Ba4Pd4LiAg3Zn4 (R3m) was studied in PET-OMat-S (machine-learned potential), where its elastic constant C44 equals 11.80 GPa, its highest zone-centre vibration of the computed cell equals 331.5 cm⁻¹, its energy of mixing from BaPdAgZn and BaPdLiZn in the R3m structure equals -1.726 meV/atom, its Poisson's ratio (Hill average) equals 0.323, its longitudinal speed of sound in a polycrystal equals 3.127 km/s and its transverse speed of sound in a polycrystal equals 1.601 km/s.

Within PET-OMat-S (machine-learned potential), Zr6CuTe2 (P-62m, #189) is found to have an elastic constant C44 of 56.99 GPa, a Poisson's ratio (Hill average) of 0.302, a longitudinal speed of sound in a polycrystal of 4.839 km/s, a transverse speed of sound in a polycrystal of 2.575 km/s and an elastic Debye temperature of 307.2 K.

ordered CsMg0.5Cd0.5As (P-4m2, #115) was studied in PET-OMat-S (machine-learned potential), where its elastic constant C44 equals 9.19 GPa, its Poisson's ratio (Hill average) equals 0.212, its longitudinal speed of sound in a polycrystal equals 2.725 km/s, its transverse speed of sound in a polycrystal equals 1.647 km/s and its elastic Debye temperature equals 169.3 K.

Within MACE-MPA-0 (machine-learned potential), ordered Ga0.75Al0.25BN2 (P3m1, #156) is found to have an elastic constant C44 of 96.64 GPa, a Poisson's ratio (Hill average) of 0.286 and a Vickers hardness (empirical estimate) of 18.91 GPa.

Ti6Co7 (R-3m) was studied in MACE-MPA-0 (machine-learned potential), where its elastic constant C44 equals 40.22 GPa, its Poisson's ratio (Hill average) equals 0.355, its longitudinal speed of sound in a polycrystal equals 5.879 km/s, its transverse speed of sound in a polycrystal equals 2.786 km/s and its elastic Debye temperature equals 395.9 K.

SrMnNiGe2 (I-4m2, #119) was studied in PET-OMat-S (machine-learned potential), where its elastic constant C44 equals 61.05 GPa, its Poisson's ratio (Hill average) equals 0.169, its longitudinal speed of sound in a polycrystal equals 4.354 km/s, its transverse speed of sound in a polycrystal equals 2.748 km/s and its elastic Debye temperature equals 344.3 K.

CaMg2Cu4 (I4/mcm, #140) was studied in SevenNet-0 (machine-learned potential), where its elastic constant C44 equals 22.58 GPa, its Poisson's ratio (Hill average) equals 0.410, its longitudinal speed of sound in a polycrystal equals 4.135 km/s, its transverse speed of sound in a polycrystal equals 1.611 km/s and its elastic Debye temperature equals 208.9 K.

Sc4Ag2CuAl (R-3m) was studied in PET-OMat-S (machine-learned potential), where its elastic constant C44 equals 29.65 GPa, its Poisson's ratio (Hill average) equals 0.318, its longitudinal speed of sound in a polycrystal equals 4.889 km/s, its transverse speed of sound in a polycrystal equals 2.526 km/s and its elastic Debye temperature equals 313.1 K.

BaScP (P4/nmm, #129) was studied in PET-MAD-S 1.6 (machine-learned potential), where its elastic constant C44 equals 3.60 GPa and its Poisson's ratio (Hill average) equals 0.318.

Within PET-OMat-S (machine-learned potential), Ru2Te3 (R-3, #148) is found to have an elastic constant C44 of 32.15 GPa, a Poisson's ratio (Hill average) of 0.286, a longitudinal speed of sound in a polycrystal of 3.392 km/s, a transverse speed of sound in a polycrystal of 1.857 km/s and an elastic Debye temperature of 217.4 K.

Sc2Pd2Sn (P4/mbm, #127) was studied in PET-OMAD-S (machine-learned potential), where its elastic constant C44 equals 47.15 GPa, its Poisson's ratio (Hill average) equals 0.337, its longitudinal speed of sound in a polycrystal equals 4.547 km/s, its transverse speed of sound in a polycrystal equals 2.257 km/s and its elastic Debye temperature equals 284.9 K.

ZrTa2NbN4 (P-6m2, #187) was studied in SevenNet-l3i5 (machine-learned potential), where its elastic constant C44 equals 152.7 GPa, its Poisson's ratio (Hill average) equals 0.303, its longitudinal speed of sound in a polycrystal equals 6.890 km/s, its transverse speed of sound in a polycrystal equals 3.664 km/s and its elastic Debye temperature equals 546.5 K.

Within DFT-PBEsol, Pb4SnS5 (I4/m, #87) is found to have an elastic constant C44 of 19.75 GPa, a Poisson's ratio (Hill average) of 0.267, a longitudinal speed of sound in a polycrystal of 3.785 km/s, a transverse speed of sound in a polycrystal of 2.134 km/s and an elastic Debye temperature of 240.7 K.

Within MACE-MPA-0 (machine-learned potential), MgLaPt2Al2 (P-3m1, #164) is found to have an elastic constant C44 of 26.98 GPa, a Poisson's ratio (Hill average) of 0.321, a longitudinal speed of sound in a polycrystal of 3.958 km/s, a transverse speed of sound in a polycrystal of 2.034 km/s and an elastic Debye temperature of 249.7 K.

Within MACE-MPA-0 (machine-learned potential), ordered Sr0.25Ca0.75Ag (P4/mmm, #123) is found to have an elastic constant C44 of 17.31 GPa, a highest zone-centre vibration of the computed cell of 160.0 cm⁻¹, a Poisson's ratio (Hill average) of 0.265, a longitudinal speed of sound in a polycrystal of 3.230 km/s, a transverse speed of sound in a polycrystal of 1.826 km/s and an elastic Debye temperature of 201.1 K.

Within EAM (force field), Fe4Co3PtNi2 (P4mm, #99) is found to have an elastic constant C44 of 119.8 GPa, a Poisson's ratio (Hill average) of 0.346, a longitudinal speed of sound in a polycrystal of 5.075 km/s, a transverse speed of sound in a polycrystal of 2.464 km/s and an elastic Debye temperature of 365.5 K.